{"compound": "Ag1 Bi1 La2 S5", "space_group": "Pnma, orthorhombic", "system": "(001) face, outermost layer Ag, subsurface S, from the bulk band edges", "method": "r2SCAN meta-GGA", "E_vac − E_CBM [eV]": 3.70}
{"compound": "Au1 F6 Ru1", "space_group": "R-3, rhombohedral", "system": "(11-20) face, outermost layer F, subsurface F, from the bulk band edges", "method": "HSE06 hybrid DFT", "E_vac − E_CBM [eV]": 6.75}
{"compound": "CaF2", "space_group": "Fm-3m", "system": "(111) surface, ending in F over Ca, from the bulk band edges", "method": "HSE06 hybrid DFT", "E_vac − E_CBM [eV]": 0.20}
{"compound": "Al2 O6 Se1", "space_group": "Pnnm, orthorhombic", "system": "(001) face, outermost layer half a layer of SeO2, subsurface 2 O, from the bulk band edges", "method": "r2SCAN meta-GGA", "E_vac − E_CBM [eV]": 4.99}